First-principles data

We ran DFT-r2SCAN on an ordered substitutional alloy with Y occupying 1/4 of the Al sites in AlN in P63mc (WZ, Al3YN4 cell, P3m1, net charge 0, full Y (0001) planes, pure shear on the (10-10)[-12-10] slip system, other σ_ij relaxed) (remark: the cell distorts with no load, and only one orientation of that was followed; a plane has slipped, so the cell is no longer wurtzite) and found that its E_strain at shear strain γ = 21% is 145.9 meV/atom and its E_strain at shear strain γ = 24.5% is 183.5 meV/atom. When an In atom (with a share of the trapped electrons; neighbours O at 2.15, 2.18, 2.23 and 2.27 Å; nearest metal In at 2.77 Å; 3.96 Å from the defect) at interstitial H (charge -1; as a hydroxyl; nearest metals Ga at 2.4 Å, In at 2.5 Å, In at 2.6 Å, Ga at 2.6 Å and Ga at 2.8 Å) in a-In-Ga-O (cation ratio In:Ga = 1:1) is calculated with DFT-r2SCAN (remark: not checked against measurements; a learned potential made the glass; it may ionize in a larger cell; metals trap two of the electrons, and in HSE06 such forms are almost never as stable as charge +1; includes a lasting rearrangement of the glass; without the cell's charged background, about 0.2 eV higher per unit of positive charge; with the core hole its sign may differ), the In 1s XPS binding energy shift (initial-state approximation) referenced to the mean of all In sites in the defect-free film is 0.12 eV and the initial-state In 1s core-level binding energy shift relative to the same atom in the defect-free structure is 0.11 eV. When the oxidative attack of H2O2 on the Ge–Si bond of the GeH2(SiH3)–SiH3 cluster model of SiGe in water (1 M etchant, +6 explicit H2O, multi-step oxidation) is calculated with LC-ωPBE-D3(BJ)/SMD//B3LYP-D4 (remark: this method missed its lab check), the G(product complex) − G(separated reactants) at 25 °C is -387.1 kJ mol⁻¹. We ran harmonic transition-state theory on r²SCAN+rVV10//rev-vdW-DF2 on the reaction Ni(tmeda)Cl* → NiCl* + tmeda* on Ni/Si-terminated NiSi(010) (axes b < a < c) (tmeda: tetramethylethylenediamine) (remark: the same calculation in rev-vdW-DF2 missed its lab check on barriers; the saddle has no imaginary mode on a rigid slab; the surface itself rearranges) and found that its log10 of the forward rate constant in s⁻¹ at 200 °C is 9.0, its log10 of the forward rate constant in s⁻¹ at 300 °C is 9.6, its log10 of the forward rate constant in s⁻¹ at 400 °C is 10.1 and its log₁₀(k_−1/s⁻¹), reverse step, per site with θ = 1 for each reacting adsorbate, T = 300 °C is 7.1. We ran HSE06-D3(BJ)//r²SCAN+rVV10 on the ligand transfer F* + SiHCl(CH3)2 → H* + SiFCl(CH3)2, which hands H to a top Ga atom (originally bonded to 3 F and 2 O) on fluorinated β-phase Ga2O3(010) with 11.6 F per square nanometre (cell area 1.37 nm²) (remark: not checked against measurements; the surface is metastable, as it has a lower form) and found that its relative energy of the most stable bound configuration found, referenced to the separated reactants is -1.87 eV and its ΔE_r from the lowest-energy bound state found to the separated products is 1.08 eV. We ran PBEsol ΔSCF on HSE06 geometries on an O atom (bonded to 3 Al at 1.72 to 1.91 Å; 2.6 Å from the defect's centre; 5.3 Å into the amorphous Al2O3 from the interface) at an O vacancy (charge +2; 5.2 Å into the amorphous Al2O3 from the interface) in a stack of amorphous Al2O3 on amorphous SiO2 (remark: atoms' shifts narrowly missed their lab check; one small model of the interface; includes a wider rearrangement of the stack) and found that its O 1s CLS vs. mean BE inside defect-free a-Al2O3 is 0.60 eV, its O 1s ΔBE (initial-state part, ref. mean BE inside a-Al2O3 without the defect) is 0.55 eV and its O 1s final-state shift, referenced to the mean peak position in the interior of the pristine amorphous Al2O3 is 0.05 eV. We ran r²SCAN+rVV10 on a loss peak (mostly the Si-H stretch of SiH bonded to Ge and two Si) in the infrared difference spectrum (after less before, reacting groups only, field normal to the surface, 20 cm-1 line width) of the step B2H6(g) → BH3* + BH3(g) (at two bonded surface atoms (bare Ge and bare Ge)) on otherwise H-saturated Si(110) surface (simulation cell of 1.3 nm²) (remark: not checked against measurements; the product may have lower forms) and found that its infrared (IR) absorption intensity lost per simulation cell, as for one line of the same height is 10 km/mol. We ran ωB97M-V/SMD//B3LYP-D4 on the fourth transition state in the aqueous cleavage of the Si-O bond of SiF3-OSi(OH)3 (a cluster model of SiO2) by water (2 further explicit waters, in pure water, associative path; at this point: Si-O breaks) and found that its bond order (Wiberg) of the Si–O linkage to the departing fragment is 0.26, its IAO atomic charge at the Si centre is 2.06 e and its IAO charge on the leaving O is -0.88 e.